Computed values

HSE06+D3(BJ) gives Ta<sub>2</sub>WMoS<sub>8</sub> (P3m1) (remark: doubtful: the cell's symmetry or starting geometry may have kept it from a lower structure) an average DOS within approximately ±0.4 eV of the Fermi level of 0.269 states/eV per atom. DFT-LDA predicts that N incorporated on the O sublattice in Hf<sub>2</sub>O (Pnnm) (1 in 8) has an average DOS within approximately ±0.4 eV of the Fermi level of 0.418 states/eV per atom. r²SCAN gives W substituting for Hf in Hf2S (P-3m1) (1 in 18) an average DOS within approximately ±0.4 eV of the Fermi level of 0.401 states/eV per atom. GGA-PBEsol gives Hf<sub>2</sub>Cr<sub>3</sub>Al (R-3m) an average DOS within approximately ±0.4 eV of the Fermi level of 1.086 states/eV per atom. GGA-PBEsol gives As incorporated on the Ru sublattice in rutile ruthenium(IV) oxide (1 in 8) an average DOS within approximately ±0.4 eV of the Fermi level of 0.609 states/eV per atom. r2SCAN-L gives HfTi4Se5Te5 (P3m1) an average DOS within approximately ±0.4 eV of the Fermi level of 0.463 states/eV per atom. GGA-PBEsol gives TaTi<sub>3</sub>Mn<sub>8</sub>Al<sub>4</sub> (Pm-3m) an average DOS within approximately ±0.4 eV of the Fermi level of 0.734 states/eV per atom, a spin polarization near the Fermi level of -75.75 %, a maximum spin magnetic moment on a single atom of 1.587 Bohr magnetons, a magnetocrystalline anisotropy energy (MAE, easy axis positive) of 0.000 meV per atom, a MAE density (easy axis if positive) of 0.000 MJ/m³ and an orbital magnetic moment of the most magnetic element of 0.023 Bohr magnetons. GGA-PBEsol gives Sr<sub>2</sub>Rh<sub>3</sub>AgSb<sub>4</sub> (P-4m2) an average DOS within approximately ±0.4 eV of the Fermi level of 0.561 states/eV per atom. r²SCAN gives Au incorporated on the Ni sublattice (next to 4 Ni, 4 Pd and 4 Pt) in FePtPd<sub>2</sub>Ni<sub>4</sub> (Pmmm) (1 in 16) an average DOS within approximately ±0.4 eV of the Fermi level of 0.872 states/eV per atom, a spin polarization near the Fermi level of -63.10 %, a net spin magnetisation per cell of 28.84 Bohr magnetons and a maximum spin magnetic moment on a single atom of 3.332 Bohr magnetons. HSE03 gives neutral H in an interstitial position in YCoSb<sub>2</sub> (P4/nmm) (32-atom cell) an average DOS within approximately ±0.4 eV of the Fermi level of 0.343 states/eV per atom, a spin polarization near the Fermi level of -24.88 %, a net spin magnetisation per cell of 12.38 Bohr magnetons and a maximum spin magnetic moment on a single atom of 1.736 Bohr magnetons. SCAN predicts that Pb incorporated on the Mg sublattice in MgPt<sub>5</sub>P (P4/mmm) (1 in 4) has an average DOS within approximately ±0.4 eV of the Fermi level of 0.307 states/eV per atom. GGA-PBEsol gives neutral antisite Y on the Bi sublattice in YGeBi (Cmcm) (30-atom cell) an average DOS within approximately ±0.4 eV of the Fermi level of 0.422 states/eV per atom. HSE predicts that Pt substituting for Si in FeB-type TiSi (Pnma) (1 in 16) has an average DOS within approximately ±0.4 eV of the Fermi level of 0.361 states/eV per atom. r²SCAN predicts that Co incorporated on the Ni sublattice (next to 4 Fe, 4 Ni and 4 Pt) in Fe<sub>3</sub>Pt<sub>2</sub>Pd<sub>2</sub>Ni<sub>3</sub> (P4mm) (6.67% Co) has an average DOS within approximately ±0.4 eV of the Fermi level of 0.799 states/eV per atom, a spin polarization near the Fermi level of -57.95 %, a net spin magnetisation per cell of 65.66 Bohr magnetons and a maximum spin magnetic moment on a single atom of 3.189 Bohr magnetons. vdW-DF-C09 predicts that a neutral Ga-on-Mg antisite in MgPd2Ga (P4/mmm) (32-atom cell) has an average DOS within approximately ±0.4 eV of the Fermi level of 0.398 states/eV per atom. HSE gives a neutral vacant Ga site in MgHfRhGa (F-43m) (32-atom cell) an average DOS within approximately ±0.4 eV of the Fermi level of 0.408 states/eV per atom.